formula	system	method	remark	result
monoclinic HfO2	vacancy-nitrogen pair (VO–NO), 4-fold Hf-coordinated O site (mean distance 2.20 Å) and 4-fold Hf-coordinated O site (mean distance 2.20 Å), total magnetic moment 1 μB for q = 0 and 0 μB for q = -1, metastable configuration for q = 0	HISS	such values missed their lab check	E_rel (q = 0, from the q = -1 geometry) 1.03 eV; Huang–Rhys factor in charge state 0, starting from the geometry of charge state -1 30; ħω_eff, charge state q = 0, along the 0/-1 configuration coordinate 28 meV; E_rel (q = -1, from the q = 0 geometry) 1.01 eV; Huang–Rhys factor in charge state -1, starting from the geometry of charge state 0 29; ħω_eff, charge state q = -1, along the 0/-1 configuration coordinate 28 meV
indium zinc oxide (amorphous, 2 In per 1 Zn)	In atom (bonded to 6 O at 2.11 to 2.51 Å), defect-free, melt-quenched sample 7	r2SCAN meta-GGA	such values missed their lab check, which had only other elements; a learned potential made the glass; the sign means little, as η is near 1	¹¹⁵In nuclear quadrupole coupling constant (C_Q) 150 MHz; quadrupolar asymmetry parameter η_Q 0.91